Simulation summary

crystal, space group, functional, remark, formation energy per atom [eV atom⁻¹]
CoNi3CuAl5, P4mm, DFT-LDA, doubtful: it includes the strain energy of another functional's geometry, -0.6
double perovskite Ba2LiReO6, "Fm-3m, no. 225", DFT-LDA, doubtful: it includes the strain energy of another functional's geometry, -2.7
BaReSbBi, "I4/mmm, no. 139", PW91, -, 0.0
WSnMo2Te8, "P3m1, no. 156", r2SCAN meta-GGA, doubtful: it includes the strain energy of another functional's geometry, -0.1